Heusler DyPd2Sn by DFT-r2SCAN -> plasma frequency ω$_{p}$ 4.5 eV, RMS Fermi speed 0.57 ×10⁶ m/s, logarithmic average phonon frequency ω$_{log}$ 4.3 meV, Allen–Dynes root-mean-square phonon frequency ω$_{2}$ 6.1 meV, λ⟨ω²⟩ 58 meV², phonon energy at which the cumulative electron-phonon coupling λ(ω) reaches half its total 3.7 meV